- magnesium gold indium sulfide Mg₂AuInS₄ in I4̄2m, no. 121, +3% biaxial (001) strain at constant perpendicular cell length: PBE0-1/3 computed band gap Eg 3.3 eV
- C₆H₄BCl₃N₂Te in C2/m, no. 12, in the C₆H₄BCl₃N₂Se lattice: r2SCAN+D3(BJ)+SOC computed band gap Eg 1.4 eV
- AsInS₂ in R3m, no. 160: TPSSh computed band gap Eg 0.9 eV
- Ga₄S₂Se₃Te in Pm, no. 6: PBEsol+D3(BJ)+SOC computed band gap Eg 0.0 eV
- CuClI in P1̄, no. 2, ε_[100] = +0.75%, uniaxial: rev-vdW-DF2 computed band gap Eg 0.0 eV
- RhNi₃Cu₄ intermetallic in I4/mmm, no. 139, under 10 GPa: r2SCAN+rVV10 computed band gap Eg 0.0 eV
- Ag₂Sb₂SeS₅ in Cm, no. 8, under 3 GPa: hybrid DFT (HSE06) computed band gap Eg 0.0 eV
- Ru₆CoAu intermetallic in Pm3̄, no. 200, in the Ru₆CoCu lattice: DFT (r2SCAN) computed band gap Eg 0.0 eV
- barium magnesium copper arsenide Ba₃Mg₂Cu₂As₄ in P3̄m1, no. 164, +2% strain along [112̄0], no Poisson relaxation: DFT-PBEsol computed band gap Eg 0.2 eV
- stannite Cu₂CdGeTe₄, (001) biaxial strain, ε = +2.4%: B3LYP computed band gap Eg 0.8 eV
- tellurium in P4₁, no. 76: r2SCAN+D3(BJ) computed band gap Eg 0.4 eV [measured: Te (trigonal): band gap 0.33 eV (thermal gap)]
- molybdenum tungsten sulfide Mo₃WS₁₂ in Cm, no. 8: hybrid DFT (HSE06) computed band gap Eg 1.2 eV
- C₁₈H₁₄O₂Se₂ in P1̄, no. 2, (001) biaxial strain, ε = +3%: r2SCAN+D4 computed band gap Eg 0.9 eV
- Na₂Mg₂AsP in P4̄m2, no. 115: HSEsol computed band gap Eg 1.9 eV
- palladium selenide Pd₃Se₂ in R32, no. 155: HSEsol computed band gap Eg 0.0 eV
- AgCuInGaSe₄ in I4̄, no. 82, (100) biaxial strain, ε = +3%: DFT (r2SCAN) computed band gap Eg 0.2 eV